First-principles data

Crystal; Space group; System; Method; Remark; Specific surface energy [J/m2]
Mg4Te3Se; P-43m; (110) surface; r2SCAN+rVV10; perhaps lowered by a distortion; 0.6
silver aluminum telluride(110) surface; I-42d, #122; -; r2SCAN+rVV10; -; 0.4
InKTe2(211) surface; I4/mcm, #140; -; r2SCAN+rVV10; -; 0.4
LiAlSi; F-43m; (110) surface; DFT-r2SCAN; -; 0.9